Calculated properties

Calculations on a nearest-neighbor Hf$_{La}$–Si$_{La}$ pair in hexagonal lanthanum oxide in P$\bar{3}$m1, No. 164 (q = +2 e, O site (CN = 4), C1 symmetry, approximately Cs) with r²SCAN yield an average Si–O bond length over 4 bonds to the defect Si of 1.659 Å and a total spin moment m$_{spin}$ of 0 μB. With RPBE at r2SCAN's lattice, we obtain for a nearest-neighbor Si$_{Zr}$–O$_{i}$ pair in monoclinic zirconia in P2$_{1}$/c, No. 14 (q = -2, 3-coordinate O site, point group C1) an average Si–O bond length (4 bonds of the defect Si, 72-site supercell, single k-point) of 1.664 Å and an average O–Zr bond length (2 bonds of the defect O, 72-site supercell, single k-point) of 2.093 Å.